Computed values

Crystal; Symmetry; Functional; Result
Fe4Si3Ti; P4/mmm, No. 123; SCAN0; "calculated max. energy gap near EF 2.284 eV; calculated energy separation between the highest filled and lowest empty states 2.284 eV"
Ag4BiSb; F-43m, No. 216; optB88-vdW; density of electronic states g(E) within roughly 0.4 eV on either side of the Fermi level 0.371 states/eV per atom